Simulation summary

Calculations on the reaction SiMe3(OMe) → C4H11OSi* + H* (by C-H scission; SiMe3(OMe) = methoxytrimethylsilane) on clean Ru(0001) surface (1.01 nm² cell) with r2SCAN+rVV10 yield a dTS(C–H) of the bond cleaved in the reaction of 1.46 Å, a lower limit on the imaginary-mode wavenumber at the TS of 899 cm-1 and a zero-point vibrational energy (ZPVE) correction to the transition-state energy vs separated reactants of -0.16 eV.

Calculations on the reaction BuNH2 → C4H10N* + H* (by C-H scission; BuNH2 = butylamine) on bare W(110) (1.13 nm² cell) with r2SCAN+rVV10 yield a dTS(C–H) of the bond cleaved in the reaction of 1.48 Å, a lower limit on the imaginary-mode wavenumber at the TS of 1045 cm-1 and a zero-point vibrational energy (ZPVE) correction to the transition-state energy vs separated reactants of -0.14 eV.

Calculations on the reaction Hf(OiPr)4 → C12H27HfO4* + H* (by C-H scission; Hf(OiPr)4 = tetraisopropoxohafnium) on clean Cu(111) surface (1.48 nm² cell) with r2SCAN+rVV10 yield a dTS(C–H) of the bond cleaved in the reaction of 1.74 Å and a lower limit on the imaginary-mode wavenumber at the TS of 471 cm-1.

Calculations on the reaction BuCN → C5H8N* + H* (by C-H scission, on the surface's metal atoms; BuCN = pentanenitrile) on TiN (100), bare (1.16 nm² cell) with r2SCAN+rVV10 yield a dTS(C–H) of the bond cleaved in the reaction of 1.64 Å, a lower limit on the imaginary-mode wavenumber at the TS of 942 cm-1 and a zero-point vibrational energy (ZPVE) correction to the transition-state energy vs separated reactants of -0.17 eV.

With r2SCAN+rVV10, we obtain for the reaction Hf(NEtMe)4 → C12H31HfN4* + H* (by C-H scission; Hf(NEtMe)4 = tetrakis(ethylmethylamido)hafnium) on clean Pt(111) surface (1.07 nm² cell) (remark: crowded by its periodic images; its electronic state is in doubt) a dTS(C–H) of the bond cleaved in the reaction of 1.57 Å, a lower limit on the imaginary-mode wavenumber at the TS of 345 cm-1 and a zero-point vibrational energy (ZPVE) correction to the transition-state energy vs separated reactants of -0.07 eV.

With r2SCAN+rVV10, we obtain for the reaction Ga(CH3)3(g) + H* → Ga(CH3)2* + CH4(g) (exchange with a surface group; the molecule's C atom bonds to the surface group's H atom, and the rest of the molecule stays on the surface) at a surface N adatom on H-covered AlN(0001)-2×2 with N adatoms (1.00 nm² cell) a R(C-H) in the transition-state geometry, new bond of 1.43 Å, a d(Ga–C) at the TS (bond cleaved) of 2.21 Å, a d(N–H) at the TS (bond cleaved) of 1.35 Å and a minimum possible magnitude of the imaginary frequency at the saddle point of 1396 cm-1.

Calculations on the reaction CH3* + H* → CH4(g) (recombinative desorption) at two bonded surface atoms (Ga-CH3 and N-H) on biaxially strained GaN(10-10) (−3.0% in plane, otherwise clean) (1.24 nm² cell) with r2SCAN+rVV10 yield a R(C-H) in the transition-state geometry, new bond of 1.38 Å, a d(Ga–C) at the TS (bond cleaved) of 2.18 Å, a d(N–H) at the TS (bond cleaved) of 1.45 Å and a minimum possible magnitude of the imaginary frequency at the saddle point of 1537 cm-1.

Calculations on the reaction RuCpEt(CO)2 → C9H9O2Ru* + H* (by C-H scission; RuCpEt(CO)2 = dicarbonyl(cyclopentadienyl)(ethyl)ruthenium) on clean Mo(110) surface (1.12 nm² cell) with r2SCAN+rVV10 yield a dTS(C–H) of the bond cleaved in the reaction of 1.38 Å, a lower limit on the imaginary-mode wavenumber at the TS of 603 cm-1 and a zero-point vibrational energy (ZPVE) correction to the transition-state energy vs separated reactants of -0.28 eV.